Simulation summary

| formula | symmetry | case | theory | remark | result |
|---|---|---|---|---|---|
| S diffusion in the Σ9 symmetric tilt grain boundary of fcc Ir with (221) boundary plane and [1-10] tilt axis | - | - | RPBE | the same calculation in r2SCAN missed its lab check | activation energy for diffusion along [1-10] (including any defect formation energy) 0.88 eV; activation energy for diffusion along [11-4] (including any defect formation energy) 2.47 eV; activation energy in the easiest direction minus the bulk value -1.75 eV; activation enthalpy of s·δ·Dgb relative to volume diffusion, lowest-energy direction -3.12 eV |
| α-Al₂O₃ | R-3c | substitutional Os impurity at the Al site (Os_Al), charge -2, spin 1/2, about C1 symmetry, nucleus: O with 3 Al at 1.74 to 1.89 Å and 1 Os at 2.39 Å, 2.39 Å from the atom with the most spin | HSE | this charge is never the stable one | ¹⁷O principal hyperfine coupling constant (smallest in magnitude) -127 MHz; oxygen-17 hyperfine interaction tensor eigenvalue with the middle absolute value -127 MHz; oxygen-17 hyperfine interaction tensor eigenvalue farthest from zero -190 MHz; A_iso^core(¹⁷O) 15.5 MHz |
| an extra B atom in amorphous Ta36Si14N50 | - | in one cell, at the most stable site, with nearby atoms Si 2.05, Si 2.15, Ta 2.29, Ta 2.44, Ta 2.59, Ta 2.63, Ta 2.69, Ta 2.92 Å away | r²SCAN | a learned potential made the glass | Bader charge on B -1.58 e; est. partial vol. of B -2.3 Å³; largest displacement magnitude among host atoms (on Si) 0.81 angstrom |
| indium arsenide (InAs) | F-43m | relaxed [111] tensile loading at a fixed hydrostatic pressure of 4 GPa, with the pressurized crystal as the stress and strain reference | RPBE | - | σ_true at 1% tensile strain 0.87 GPa; σ_true at 2.5% tensile strain 2.18 GPa; σ_true at 5% tensile strain 4.34 GPa; σ_true at 7.5% tensile strain 6.39 GPa; σ_true at 10% tensile strain 8.22 GPa; σ_true at 12.5% tensile strain 9.82 GPa |
| anatase TiO2 with 2 La for Ti and 1 W for Ti in 16 formula units | - | lowest arrangement found, stress-free, space group P1 | DD-PBE0 on r²SCAN+rVV10 geometries | not checked against measurements | computed band gap Eg 3.56 eV |
| gaseous GaBr3(NHMe2) | - | name: tribromo(dimethylamine)gallium | binary-encounter-Bethe (BEB) theory on G0W0 levels//ωB97X-D3(BJ) | not checked against measurements | total ionization cross section at an incident electron energy of 12 eV 1.47 Å²; total ionization cross section at an incident electron energy of 15 eV 4.95 Å²; total ionization cross section at an incident electron energy of 20 eV 10.6 Å²; total ionization cross section at an incident electron energy of 30 eV 17.8 Å²; total ionization cross section at an incident electron energy of 50 eV 23.2 Å²; total ionization cross section at an incident electron energy of 70 eV 23.9 Å² |
| 4H-SiC | P63mc | Ge on Si's site next to Mg on Si's site, on the hexagonal site of Si and the quasi-cubic site of Si, net spin 1 μB at charge -1 and 0 μB at charge -2 | HISS | the pair isn't bound at some charges | generalized coordinate change ΔQ, charge states -1/-2 0.92 amu^½ Å; largest shift in atomic position between the relaxed -1 and -2 charge states 0.08 angstrom |
| hexagonal La2O3 | P-3m1 | Ni on La's site, charge 0, spin 3/2, about C3v symmetry, nucleus: La with 7 O at 2.34 to 2.74 Å, 3.34 Å from the atom with the most spin, mean of 3 alike | PBEsol on HSE06 geometries | - | local spin population from Voronoi analysis 0.000 electrons |
| gas-phase conversion of WO(OH)₂F₂ to WO(OH)₃F via protonolysis by H₂O with release of HF | - | - | PBE0-D3(BJ)//ωB97X-D3(BJ) | the same calculation in ωB97M-V missed its lab check on activation energies; the saddle lies below the separated products | 298 K activation enthalpy for the singlet channel measured from the separated-reactant asymptote -3.2 kJ/mol |
| interstitial H near the Ge(111)/GeO₂ interface | - | d = 2.2 Å from interface 1 into a-GeO₂, bonding: 1 O (q = +1), 1 O (q = -1) | HSE | one site in one model; includes a wider rearrangement of the stack; the H stays a proton, with its electrons on the stack's own atoms; this method missed its lab check | E(+1/-1) − EV, with EV of Ge 0.63 eV; (+1/-1) charge transition level below the CBM of Ge 0.03 eV; +1/-1 CTL referenced to the VBM of amorphous GeO₂ 4.00 eV; conduction band minimum of amorphous GeO₂ minus the (+1/-1) charge transition level 1.19 eV |
| wurtzite AlN | P63mc | Ti on Al's site next to interstitial H, charge -2, spin 1, about Cs symmetry | DD-PBE0 on HSE06 geometries | - | summed spin population Σρ(Al) 0.16 electrons; summed spin population Σρ(H) 0.10 electrons; summed spin population Σρ(N) 0.23 electrons; summed spin population Σρ(Ti) 1.50 electrons |
| polar orthorhombic (Pca21) HfO2 with Mg on 6.25% of the cation sites and compensating vacancies on 3.12% of the O sites | - | (111) film at +2% biaxial strain, one quasi-random Hf30Mg2O62 cell, uniform polarization reversal with oxygen crossing the cation planes, through Pbcm | r²SCAN+rVV10 | - | average relative displacement of anions and cations on polarization reversal 0.780 angstrom; path-averaged Z* per anion -2.01 e |
| Al(C2H5)2(hfac) adsorbed on Al/Cu-terminated η2-CuAl(001) (axes b < c < a) | - | hfac: hexafluoroacetylacetonate | detailed balance with unit sticking on rev-vdW-DF2 | this method missed its lab check on binding energies | lg(k_des/s⁻¹) at T = 200 °C -10.0; lg(k_des/s⁻¹) at T = 300 °C -4.7; lg(k_des/s⁻¹) at T = 400 °C -1.1 |
| β-Si₃N₄(10-10) surface terminated with 4.5 NH₂ and 4.5 NH per nm² | - | band of the wag of NH2 bonded to Si (one mode per cell) at the reacting site after the step N-H* + SiMe3(NMe2) → N-SiMe3* + HNMe2, slab model with a cell area of 1.3 nm² | r²SCAN+rVV10 | the product may have lower forms; less sure, as it couples to atoms that were held | portion of the band attributable to the stated motion 67 % |
| amorphous In-Ga-Zn oxide (In:Ga:Zn = 3:1:2) | - | O atom (bonded to 3 In and 1 Ga; 2.69 Å from the defect) at an O vacancy with one H 2.1 Å away (charge -1; as H on metal; the missing O was bonded to 3 In; the metals nearest to the vacant site are In at 1.8 Å, In at 2.1 Å, In at 2.5 Å, In at 3.7 Å and In at 3.7 Å) | HSE06 on r²SCAN geometries | such values missed their lab check; a learned potential made the glass; the structure isn't a minimum in HSE06; it may ionize in a larger cell; metals trap two of the electrons, and in HSE06 such forms are almost never as stable as charge +1 | ¹⁷O quadrupolar coupling constant C_Q 2.79 MHz |
| porous OSG (SiCOH) with CH3/Si = 2/3 (Si₂₇C₁₈O₄₅H₅₄ cell) | - | reaction Si-CH3 + H2S → Si-SH + CH4 of one molecule with one Si-CH3 bond, at one 1.84 Å bond picked as typical, with the attacked Si bonded to O at 1.62, O at 1.62, O at 1.64 and C at 1.84 Å, and the leaving C to H at 1.09, H at 1.09, H at 1.10 and Si at 1.84 Å at angles of 111°, 111° and 111° to the bond, at the transition state | r²SCAN+rVV10 | the glass is a bond-switching model | Bader atomic charge Q of the attacked silicon centre 3.14 e; net Bader charge on the departing C -0.53 e; atoms-in-molecules (AIM) net charge of the molecule's sulfur -0.47 e; Bader charge on the transferred H atom 0.13 e |